Task: estimate the DFT-PBEsol result for La3FeSb in P4mm (remark: doubtful).
Answer: softest optical mode frequency at q = 0 (negative if unstable) 40.92 cm-1

Task: estimate the DFT (r2SCAN) result for omega-Nb in P6/mmm.
Answer: softest optical mode frequency at q = 0 (negative if unstable) -162.1 cm-1

Q: What does DFT-PBEsol give for ScPO4 (scandium orthophosphate) in P2/c?
A: The softest optical mode frequency at q = 0 (negative if unstable) is 151.3 cm-1, the orientationally averaged electronic relative permittivity εr,∞ is 4.476 and the long-wavelength refractive index n∞ averaged over polarisation directions is 2.116.

Q: What does MACE-MPA-0 (machine-learned potential) give for CuAg2Si in P4/mmm?
A: The softest optical mode frequency at q = 0 (negative if unstable) is 78.81 cm-1.